Calculated properties

Q: What does r²SCAN on r²SCAN+rVV10 geometries give for an O atom (in C2H5O; bonded to C, and to 2 Hf of the surface) of reacted EtOH (split into C2H5O (on Hf) and H (on O)) on bare monoclinic-phase HfO2 (001) substrate (coverage 0.95 × 10¹⁴ cm⁻²) (remark: the surface is metastable, as it has a lower form; other products may be lower)?
A: The Bader charge of O (ground state) is -1.24 e, the Bader charge of O (with the core hole, counting its charge) is -0.74 e and the adsorbate's gain of Bader electrons with the core hole (which overstates the charge transfer) is 0.29.

Q: What does r²SCAN give for a defect pair of a native oxygen interstitial and a zirconium atom occupying a silicon lattice site in low quartz (SiO2) (net charge 0 e)?
A: The Bader charge of O (one atom 1.0 Å from the defect's centre) is -0.61 e, the Bader charge of O (one atom 1.6 Å from the defect's centre) is -0.89 e, the Bader charge of O (one atom 2.2 Å from the defect's centre) is -1.43 e, the Bader charge of O (mean over 2 atoms 2.6 Å from the defect's centre) is -1.45 e, the Bader charge of Si (one atom 2.7 Å from the defect's centre) is 3.22 e and the Bader charge of Si (one atom 2.9 Å from the defect's centre) is 3.22 e.